Calculated properties

When CoNiAl2 (P4/mmm) (at 4 GPa) is calculated with r2SCAN, the min. optical phonon freq. at Γ (imag. as negative) is 200.1 cm⁻¹. We ran PW91 on CO2 (C2) (-3% biaxial strain in the (001) plane) and found that its computed electronic band gap is 7.89 eV. We ran PBE on rhombohedral AgNO3 (lunar caustic) (#167) and found that its harmonic mean of the directional hole effective masses is 2.333 m₀. We ran PET-OMat-S (machine-learned potential) on monoclinic ordered Zr0.25Ti0.75Si0.75Ge0.25 (#6) (+2.4% biaxial strain in the (001) plane) and found that its total energy per atom referenced to zero strain is 13.88 meV per atom and its average of the two in-plane principal stresses (tension taken as positive) is 5.648 GPa. We ran PBE on hexagonal AgNZn (#194) and found that its ΔEf is 0.53 eV atom⁻¹. We ran PBEsol+D3(BJ) on trigonal AlAs3In2 (#156) (remark: doubtful: the gap is so narrow that the bands may be crossed or inverted) and found that its computed electronic band gap is 0.14 eV. When orthorhombic CdO3V (#65) is calculated with r2SCAN, the ρ is 4.337 g/cm^3, the average nearest-neighbour interatomic distance is 1.893 Å, the lattice parameter a is 5.249 Å, the b is 10.21 Å and the shortest Cd nearest-neighbor distance is 1.958 Å. We ran PBEsol on orthorhombic InAs (indium monoarsenide) (#71) and found that its DOS within ~0.4 eV of EF is 0.516 states/eV per atom.